First-principles data

Formula	Symmetry	Case	Method	Remark	Result
WZrS2Se2	P3m1, #156	(0001) biaxial strain, ε = +0.8%	rVV10	without LO-TO splitting	highest phonon wavenumber at q = 0 (without LO–TO splitting) 361 cm^-1
AlRh	I41/amd, #141	-	SG4	-	ρλ figure of merit for basal-plane transport 7.656 10⁻¹⁶ Ω m²; (ρλ)_c 7.963 10⁻¹⁶ Ω m²
Cu2GaBS4	I-42m, #121	-	r2SCAN	without LO-TO splitting	highest phonon wavenumber at q = 0 (without LO–TO splitting) 636 cm^-1
MgTiIrGa	F-43m, #216	-	HSE06	-	calculated direct band gap 1.759 eV